Calculated properties

gaseous AlBr, name: aluminium monobromide / binary-encounter-Bethe (BEB) theory on G0W0 levels//ωB97X-D3(BJ) (remark: not checked against measurements) / total electron-impact ionization cross section Q$_{ion}$(10 eV): 0.227 Å² / total electron-impact ionization cross section Q$_{ion}$(12 eV): 1.09 Å² / total electron-impact ionization cross section Q$_{ion}$(15 eV): 2.78 Å² / total electron-impact ionization cross section Q$_{ion}$(20 eV): 4.99 Å² / total electron-impact ionization cross section Q$_{ion}$(30 eV): 7.24 Å² / total electron-impact ionization cross section Q$_{ion}$(50 eV): 8.30 Å²